Computed values

We ran PET-OMat-S (machine-learned potential) on ordered Ba$_{0.8}$Ca$_{0.2}$Te (R$\bar{3}$m, no. 166) and found that its elastic modulus C$_{44}$ is 23.13 GPa, its Poisson's ratio (Hill) is 0.260, its isotropic aggregate V$_P$ is 3.268 km s⁻¹, its isotropic aggregate V$_S$ is 1.861 km s⁻¹ and its Debye temperature from elastic constants is 177.2 K.

When In substituting for Ga (site 3 of 6) in Ga6AlP6As (R3m) (1 in 18) is calculated with HSE, the calculated largest energy gap near the Fermi level is 1.984 eV and the calculated energy separation between the highest filled and lowest empty states is 1.984 eV.

When ordered Ta$_{0.5}$Nb$_{0.5}$N (P3m1, no. 156) is calculated with HISS, the DOS near E$_F$ (about ±0.4 eV) is 0.118 states/eV per atom.

We ran HSE on the (100) surface of Mn2Fe (C2/m) (4.3 Å film) and found that its workfunction is 4.62 eV.